Crystal & Symmetry & Case & Theory & Remark & Nearest-neighbor Be-S distance (charge state -4) [Å] & Distance of the Be atom from the lattice site, charge -4 [Å] \\
\hline
molybdenite (moly disulfide) & P6₃/mmc & beryllium atom occupying a molybdenum lattice site & DD-RSH-CAM & this charge state isn't settled & 2.01 & 0.72 \\